Mn2Ge in I4/mmm | r²SCAN | first-neighbor distance r(Mn–Ge): 2.54 Å
LaRh2O5 in No. 62 | r²SCAN | first-neighbor distance r(Rh–O): 1.98 Å | first-neighbor distance r(La–O): 2.38 Å
HfTa4B6 in No. 65 | r²SCAN | closest B–B contact distance: 1.84 Å | first-neighbor distance r(Ta–B): 2.38 Å | first-neighbor distance r(Hf–B): 2.47 Å
Ti3Ge in No. 223 | r²SCAN | closest Ti–Ti contact distance: 2.52 Å | first-neighbor distance r(Ti–Ge): 2.82 Å
Sr3Cu2O4F2 in No. 139 | r2SCAN+U | first-neighbor distance r(Cu–O): 1.94 Å | first-neighbor distance r(Sr–F): 2.47 Å | first-neighbor distance r(Sr–O): 2.55 Å
Au4InSb2 in No. 2 | r²SCAN | first-neighbor distance r(Au–Sb): 2.70 Å | first-neighbor distance r(Au–In): 2.76 Å
Ca3Ir2Si4 in No. 12 | r²SCAN | first-neighbor distance r(Ir–Si): 2.35 Å | first-neighbor distance r(Ca–Si): 3.00 Å
Hf2Pd3In in No. 65 | r²SCAN | first-neighbor distance r(Hf–Pd): 2.74 Å | first-neighbor distance r(Pd–In): 2.85 Å
Mn2InGaO6 in No. 146 | r2SCAN+U | first-neighbor distance r(Mn–O): 1.92 Å | first-neighbor distance r(Ga–O): 1.95 Å | first-neighbor distance r(In–O): 2.10 Å
Sr2InUS6 in No. 146 | r2SCAN+rVV10 | first-neighbor distance r(In–S): 2.57 Å | first-neighbor distance r(U–S): 2.59 Å | first-neighbor distance r(Sr–S): 2.96 Å
LiBaPuS3 in No. 11 | r2SCAN+rVV10 | first-neighbor distance r(Li–S): 2.39 Å | first-neighbor distance r(Pu–S): 2.77 Å | first-neighbor distance r(Ba–S): 3.21 Å
Ac4NiAl3O12 in No. 139 | r2SCAN+U | first-neighbor distance r(Al–O): 1.85 Å | first-neighbor distance r(Ni–O): 1.92 Å | first-neighbor distance r(Ac–O): 2.72 Å
YP2 in No. 14 | r²SCAN | closest P–P contact distance: 2.22 Å | first-neighbor distance r(Y–P): 2.82 Å
NbPd9Sb2 in No. 123 | r²SCAN | first-neighbor distance r(Nb–Pd): 2.74 Å | closest Pd–Pd contact distance: 2.74 Å | first-neighbor distance r(Pd–Sb): 2.81 Å
Cu2AgAu3 in No. 123 | r²SCAN | first-neighbor distance r(Cu–Au): 2.68 Å | closest Ag–Ag contact distance: 2.88 Å
Li4Mn3O7 in No. 2 | r2SCAN+U | first-neighbor distance r(Mn–O): 1.90 Å | first-neighbor distance r(Li–O): 2.00 Å